Simulation summary

crystal, space group, case, functional, remark, result
SrHf0.25Ru0.75O3, I4/mcm, random alloy, DFT (r2SCAN), "The cell didn't keep the structure that is given, since the atoms of one kind of site moved 0.23 Å together, so its values are those of a distorted form", ⟨Hf–O⟩ bond length 2.05 Å; ⟨Ru–O⟩ bond length 1.99 Å
In3AlP4, P-43m, "Al on In's site, in the growth that favours it most", r²SCAN with HSE06 band edges, -, ΔH_f (E_F = E_VBM + E_g/2) 0.06 eV